2H-CoCuO2 by GGA-PBEsol → modulus of rigidity (G) 72 GPa, Young's modulus E 193 GPa
BaO6Ta2 (Pbam) by r2SCAN meta-GGA → density ρ 7.93 g/cm^3, decomposition energy ΔE_d (compound minus competing phases) -47 meV per atom, crystal binding energy relative to isolated atoms 7.17 eV per atom [observed: BaO6Ta2 (hexagonal, P6/mmm): density 7.65 g/cm³ (experimental density)]
BaCd24Mg7Te32(100) (Fmm2) by r2SCAN meta-GGA → surface energy 0.3 J m-2
ordered Cd0.5Zn0.5Te0.25Se0.75 (C2) by r2SCAN meta-GGA → density ρ 5.54 g/cm^3, decomposition energy ΔE_d (compound minus competing phases) 27 meV per atom, crystal binding energy relative to isolated atoms 2.60 eV per atom